Formula & Symmetry & Method & Remark & Calculated energy band gap [eV] & experimental value \\
\hline
C$_{10}$H$_{8}$AgCuN$_{5}$O$_{8}$ & P$\bar{1}$ & DFT-HSE06 & - & 2.99 & - \\
KNb$_{4}$O$_{5}$F & P4/mmm & DFT-HSE06 & - & 0.00 & - \\
CsAgSrBr$_{4}$ & P2$_{1}$/m & r2SCAN+rVV10 & - & 3.43 & - \\
Ba2GaSbN & P21/m & DFT-HSE06 & - & 0.00 & - \\
La2YAuTe5 & Cmc21 & DFT-HSE06 & - & 0.46 & - \\
Zr$_{3}$Cu$_{2}$Al & P4/mmm & DFT-r2SCAN & - & 0.00 & - \\
Y$_{2}$MoO$_{6}$ & I4$_{1}$/acd & DFT-HSE06 & - & 3.68 & - \\
Co$_{4}$HoB$_{4}$ & P4$_{2}$/nmc & DFT-r2SCAN & 4f levels left out & 0.00 & - \\
CsLaNiBr$_{6}$ & P312 & DFT-HSE06 & - & 3.91 & - \\
SrMg2Au2Zn2 & R-3m & DFT-r2SCAN & - & 0.00 & - \\
TaMoCo$_{6}$ & P$\bar{6}$m2 & DFT-r2SCAN & - & 0.00 & - \\
Cs$_{3}$K$_{2}$VF$_{9}$ & C2/m & DFT-HSE06 & - & 3.40 & - \\
RbGeBr3 & Pna21 & DFT-HSE06 & - & 2.52 & RbGeBr3 (perovskite): band gap = 2.74 eV \\
TiFeNiZn & F$\bar{4}$3m & DFT-r2SCAN & - & 0.00 & - \\
IrP$_{3}$O$_{9}$ & P$\bar{1}$ & GW (G0W0 from r2SCAN) & - & 5.40 & - \\
Sr$_{3}$Rh$_{3}$Ga$_{8}$ & Immm & DFT-r2SCAN & - & 0.00 & - \\
Hf$_{2}$FeRu & P4/mmm & DFT-r2SCAN & - & 0.00 & - \\
RbNa$_{2}$YCl$_{6}$ & R3 & DFT-HSE06 & - & 6.74 & - \\
MgAg$_{2}$Ga$_{8}$ & C2/m & DFT-HSE06 & - & 0.00 & - \\
Y$_{3}$Ir$_{2}$PtIn$_{3}$ & P$\bar{6}$2m & DFT-r2SCAN & - & 0.00 & - \\
B$_{8}$O & P2$_{1}$/m & DFT-HSE06 & - & 3.40 & - \\
K$_{3}$PuSi$_{2}$O$_{7}$ & Cmcm & r2SCAN+U & - & 1.76 & - \\
GdSc$_{3}$(BO$_{3}$)$_{4}$ & R32 & DFT-HSE06 & - & 6.48 & - \\
CuMnVO$_{4}$ & Cmcm & DFT-HSE06 & - & 2.42 & - \\
TiNbWIr & F$\bar{4}$3m & DFT-r2SCAN & - & 0.00 & - \\
SrNiF$_{5}$ & P2$_{1}$/c & DFT-HSE06 & - & 3.95 & - \\
VCl$_{3}$·6H$_{2}$O & P2$_{1}$/c & DFT-HSE06 & - & 3.42 & - \\
La$_{4}$Pd$_{7}$Au & P$\bar{1}$ & DFT-r2SCAN & - & 0.00 & - \\
C6HF3N4 & P212121 & DFT-HSE06 & - & 4.43 & - \\
Li$_{4}$TlBiO$_{6}$ & C2 & DFT-r2SCAN & - & 1.87 & - \\
ScTi2N3 & Immm & DFT-HSE06 & - & 0.00 & - \\
Cd$_{2}$Sn$_{2}$SbAs$_{3}$ & C2 & DFT-HSE06 & - & 0.18 & - \\